First-principles data

δ-AuSn [P63/mmc] by TASK => D(E) averaged from about 0.2 eV below to about 0.2 eV above E_F 0.291 states/eV per atom, average electron speed at the Fermi level 13.08 10⁵ m/s
Nb2Co3Cu [R-3m], +1% biaxial strain in the (10-10) plane by revTPSS => D(E) averaged from about 0.2 eV below to about 0.2 eV above E_F 1.395 states/eV per atom
Sc2SiSe [R-3m] by HSE06 hybrid DFT => D(E) averaged from about 0.2 eV below to about 0.2 eV above E_F 0.137 states/eV per atom
VMoPt8 [P4/m] by AM05 => D(E) averaged from about 0.2 eV below to about 0.2 eV above E_F 1.118 states/eV per atom